orthorhombic InAl4P4N [No. 44] was studied in HSE06, where its calculated band gap equals 1.77 eV.
Ta2Cr3Fe [R-3m] was studied in LAK, where its density of states within about 0.2 eV of the Fermi level equals 0.588 states/eV per atom, its spin polarisation near the Fermi level equals 20.43 % and its largest spin moment on one atom equals 2.652 μB.
orthorhombic CrFCl2 [No. 71] (under biaxial strain of +1% in the (001) plane) was studied in r2SCAN+rVV10, where its hole mass (harmonic mean over directions) equals 1.961 m_e, its largest spin moment on one atom equals 2.914 μB, its energy relative to the unstrained cell equals 1.944 meV/atom and its mean in-plane stress, positive in tension equals 1.789 GPa.
Within PBEsol, InGeP [P3m1] is found to have a reflectance at 589 nm of 41.24 %, a refractive index at 589 nm of 4.019, an extinction coefficient at 589 nm of 1.472, a refractive index at 193 nm of 0.960 and an extinction coefficient at 193 nm of 2.469.
LaCsSe2 [R-3m] was studied in HISS, where its calculated band gap equals 3.22 eV.
tetragonal SnZrO3 [No. 99] (-0.5% [110] uniaxial strain) was studied in MACE-MPA-0+D3(BJ) (machine-learned potential), where its volume equals 14.9 Å³/atom.
Within GFN1-xTB (tight binding), Pt3ZrTeSe7 [P3m1] (+3% uniaxial strain along [11-20], other dimensions held) is found to have a density of states within about 0.4 eV of the Fermi level of 0.539 states/eV per atom.
Within PBEsol, hexagonal ScInS2 [No. 194] (under biaxial strain of -1% in the (10-10) plane) is found to have an energy relative to the unstrained cell of 1.891 meV/atom, a mean in-plane stress, positive in tension of -1.242 GPa and a hole mass (harmonic mean over directions) of 0.280 m_e.
Within LC-ωPBE, monoclinic BaGeAs2O8 [No. 12] is found to have a calculated band gap of 10.69 eV.
Within HSE03, trigonal Sc3As2Se [No. 164] is found to have a density of states within about 0.2 eV of the Fermi level of 0.248 states/eV per atom.
trigonal Ti3Se4Te2 [No. 156] (at 3 GPa) was studied in LDA, where its density of states within about 0.2 eV of the Fermi level equals 0.584 states/eV per atom.
Within PBEsol, hexagonal PtTe [No. 194] is found to have a density of states within about 0.2 eV of the Fermi level of 0.542 states/eV per atom and a mean Fermi velocity of 6.787 10⁵ m/s.
orthorhombic CaVF5 [No. 71] was studied in SevenNet-0 (machine-learned potential) (remark: not the ground state), where its shear modulus (Hill average) equals 28.75 GPa, its Young's modulus (Hill average) equals 75.72 GPa, its highest zone-centre vibration of the computed cell equals 613.2 cm⁻¹, its Poisson's ratio (Hill average) equals 0.317, its longitudinal speed of sound in a polycrystal equals 6.165 km/s and its transverse speed of sound in a polycrystal equals 3.192 km/s.
Within r2SCAN, Ti2NbCu12 [I4/m] (at 10 GPa) is found to have a change in volume of -5.259 %.
trigonal Ti3Re8Al [No. 156] (under biaxial strain of +3% in the (0001) plane) was studied in PBEsol, where its energy relative to the unstrained cell equals 33.94 meV/atom and its mean in-plane stress, positive in tension equals 11.23 GPa.
Within HSE06+D3(BJ), monoclinic dicopper telluride [No. 12] (remark: doubtful: it includes the strain energy of another functional's geometry) is found to have a formation energy of -0.09 eV/atom. In the lab, Cu2Te (phase not stated) shows a formation enthalpy of -10 kcal/mol, or -0.145 eV/atom (298 K).